{"compound": "MgIn2GeN4", "space_group": "Pmm2, #25", "system": "at the lattice parameters of MgIn2SnN4", "method": "BLYP", "density of electronic states g(E) within roughly 0.2 eV on either side of the Fermi level [states/eV per atom]": 0.091}
{"compound": "V2MoSe4Te2", "space_group": "P-6m2, #187", "method": "r²SCAN+rVV10", "density of electronic states g(E) within roughly 0.2 eV on either side of the Fermi level [states/eV per atom]": 0.253, "near-E_F spin polarization [%]": 28.96, "largest single-site spin moment (m_max) [μB]": 1.198}
{"compound": "PdAl2", "space_group": "Fm-3m", "system": "at 8 GPa", "method": "HISS+SOC", "density of electronic states g(E) within roughly 0.2 eV on either side of the Fermi level [states/eV per atom]": 0.304, "average electron speed at the Fermi level [10⁵ m/s]": 13.07}
{"compound": "Rh2Ni", "space_group": "P-3m1, #164", "method": "r2SCAN", "density of electronic states g(E) within roughly 0.2 eV on either side of the Fermi level [states/eV per atom]": 1.350, "average electron speed at the Fermi level [10⁵ m/s]": 3.831, "near-E_F spin polarization [%]": -11.84, "largest single-site spin moment (m_max) [μB]": 0.860}
{"compound": "V6C3B", "space_group": "R3, #146", "system": "at the lattice parameters of V6C3N", "method": "WC", "density of electronic states g(E) within roughly 0.2 eV on either side of the Fermi level [states/eV per atom]": 0.529}
{"compound": "Pt5Ag", "space_group": "P4/mmm, #123", "system": "-0.8% (100) biaxial strain", "method": "rSCAN", "density of electronic states g(E) within roughly 0.2 eV on either side of the Fermi level [states/eV per atom]": 1.333}
{"compound": "HfZrIr2Co2In2", "space_group": "P-4m2, #115", "method": "v2-sregTM", "density of electronic states g(E) within roughly 0.2 eV on either side of the Fermi level [states/eV per atom]": 0.317, "near-E_F spin polarization [%]": 87.46, "largest single-site spin moment (m_max) [μB]": 1.180}
{"compound": "TiRh4Zn2Ge", "space_group": "P4/mmm, #123", "system": "+2% (001) biaxial strain", "method": "PBEsol", "density of electronic states g(E) within roughly 0.2 eV on either side of the Fermi level [states/eV per atom]": 0.335, "half-trace of the in-plane stress tensor (compression negative) [GPa]": 3.900}
{"compound": "CdSnBi2", "space_group": "Fm-3m, #225", "method": "r2SCAN", "density of electronic states g(E) within roughly 0.2 eV on either side of the Fermi level [states/eV per atom]": 0.542, "average electron speed at the Fermi level [10⁵ m/s]": 9.106}
{"compound": "Co3Ir2Si5", "space_group": "C2/m", "system": "-0.8% uniaxial strain along [100]", "method": "r2SCAN", "density of electronic states g(E) within roughly 0.2 eV on either side of the Fermi level [states/eV per atom]": 0.465, "E_strained − E_unstrained [meV per atom]": 0.466, "uniaxial stress (+ tensile, − compressive) [GPa]": -1.415}
{"compound": "Au2InGa2", "space_group": "P63/mmc, #194", "system": "under uniaxial strain of +3% in the [0001] direction, other dimensions fixed", "method": "optB86b-vdW", "density of electronic states g(E) within roughly 0.2 eV on either side of the Fermi level [states/eV per atom]": 0.359, "E_strained − E_unstrained [meV per atom]": 7.862, "uniaxial stress (+ tensile, − compressive) [GPa]": 4.068}
{"compound": "RuPtNiAl", "space_group": "F-43m, #216", "method": "PBEsol", "remark": "doubtful: the average over energy may be far from the value at the Fermi level itself, and can even change the other way", "density of electronic states g(E) within roughly 0.2 eV on either side of the Fermi level [states/eV per atom]": 1.444}
{"compound": "CdTa2Mo", "space_group": "P4/mmm", "system": "on the lattice of CdZr2Mo", "method": "MS-B86bl", "density of electronic states g(E) within roughly 0.2 eV on either side of the Fermi level [states/eV per atom]": 0.483}
{"compound": "dimagnesium germanide", "space_group": "P4/nmm, #129", "method": "TASK", "density of electronic states g(E) within roughly 0.2 eV on either side of the Fermi level [states/eV per atom]": 0.164}
{"compound": "UCo2Ni2Sn", "space_group": "Imm2, #44", "method": "TM", "remark": "doubtful: the average over energy may be far from the value at the Fermi level itself, and can even change the other way", "density of electronic states g(E) within roughly 0.2 eV on either side of the Fermi level [states/eV per atom]": 1.169}
{"compound": "BaNbO3", "space_group": "Pm-3m", "system": "at 12 GPa", "method": "r²SCAN+rVV10", "density of electronic states g(E) within roughly 0.2 eV on either side of the Fermi level [states/eV per atom]": 0.230}
{"compound": "Y2Ti2Rh3", "space_group": "R-3m, #166", "system": "at the lattice parameters of Y2Hf2Rh3", "method": "BEEF-vdW", "density of electronic states g(E) within roughly 0.2 eV on either side of the Fermi level [states/eV per atom]": 0.794}
{"compound": "MnCo2Ga3", "space_group": "P4/mmm", "system": "on the lattice of MnCo2Al3", "method": "HSE06", "density of electronic states g(E) within roughly 0.2 eV on either side of the Fermi level [states/eV per atom]": 0.232, "near-E_F spin polarization [%]": -13.34, "largest single-site spin moment (m_max) [μB]": 4.215}
{"compound": "CrNi6Al", "space_group": "P4/mmm, #123", "system": "at the lattice parameters of CrNi6Sn", "method": "MS0", "density of electronic states g(E) within roughly 0.2 eV on either side of the Fermi level [states/eV per atom]": 0.842, "near-E_F spin polarization [%]": 21.79}
{"compound": "CrRh", "space_group": "R-3m, #166", "method": "SCAN", "remark": "not the ground state; doubtful", "density of electronic states g(E) within roughly 0.2 eV on either side of the Fermi level [states/eV per atom]": 1.054, "average electron speed at the Fermi level [10⁵ m/s]": 4.350}
{"compound": "HgSnSTe", "space_group": "I-4m2, #119", "method": "SG4", "density of electronic states g(E) within roughly 0.2 eV on either side of the Fermi level [states/eV per atom]": 0.300}
{"compound": "Mn4FePtPd4", "space_group": "P4mm", "system": "on the lattice of Mn4FePtNi4", "method": "r2SCAN", "density of electronic states g(E) within roughly 0.2 eV on either side of the Fermi level [states/eV per atom]": 0.339, "near-E_F spin polarization [%]": -28.19, "largest single-site spin moment (m_max) [μB]": 4.043}
{"compound": "HfNi4Au", "space_group": "F-43m, #216", "method": "TM", "density of electronic states g(E) within roughly 0.2 eV on either side of the Fermi level [states/eV per atom]": 0.624}
{"compound": "Ba2IrPtO6", "space_group": "Fm-3m, #225", "method": "PBEsol+SOC", "density of electronic states g(E) within roughly 0.2 eV on either side of the Fermi level [states/eV per atom]": 0.657}